According to hybrid DFT (HSE06), N substituting for O near the a-Al2O3/a-In3GaZn2O8 interface (site in the amorphous In3GaZn2O8 film, 6.9 Å off interface 1, bonds to 1 gallium, 1 indium and 2 zinc) (remark: one site in one model; shallow levels aren't counted; includes a wider rearrangement of the stack; a more oxidized form may be more stable) has an equilibrium charge state for EF = E_VBM of a-In3GaZn2O8 of 5 e and a stable charge state at the CBM of amorphous In3GaZn2O8 of -1 e.